formula; case; theory; remark; Bader charge on Cl in the ground state [e]; QTAIM charge of Cl in the presence of the core hole, including the hole's charge [e]; change in adsorbate Bader electron population from the ground state to the core-hole state (overestimates electron transfer)
bare, unpassivated NiSi(010) (space group No. 62, Pnma setting, b shortest); "Cl atom (bonded to Si, and to Ni of the surface; one of 2 alike) of intact adsorbed SiH2Cl2, coverage 0.89 per nm²"; r2SCAN on r2SCAN+rVV10 geometries; "the thin slab distorts; the surface is metastable, as it has a lower form; at best metastable, as a reacted form is lower"; -0.68; -0.07; 0.60